Calculations on the aqueous half-reaction [Ce(NO3)(H2O)8]³⁺ + e⁻ ⇌ [Ce(NO3)(H2O)7]²⁺ + H2O (ligand, in any protonation state: nitrate) with ωB97M-V/SMD//B3LYP-D4 with 12 explicit outer waters (remark: the method's mean absolute error on like measurements is 0.19 V) yield an E°_red (vs. SHE) of 2.37 V.